{"formula": "Zn-site-doped ZnSe (F-43m) with 3.4×10²⁰ Na atoms per cm³ (1.56% of that sublattice)", "case": "non-SOC calculation, ordered array of neutral impurities, host at its undoped r2SCAN lattice constants", "xc": "DFT (r2SCAN)", "remark": "not checked against measurements", "shift of the valence band maximum on doping, referenced to the host atomic cores [eV]": 0.053, "remaining spectral weight at the top of the valence band [%]": 91, "Na contribution to the valence band maximum [%]": 0.1, "doping-induced conduction band edge shift (aligned at the host cores) [eV]": 0.051, "unfolded weight at the conduction band edge Ec [%]": 98, "Na contribution to the conduction band minimum [%]": 0.1}